Computed values

Ca2BiSbO6 (R3), neutral Bi interstitial, 40-atom cell, from the pure elements; MACE-MPA-0 (machine-learned potential); formation enthalpy 3.86 eV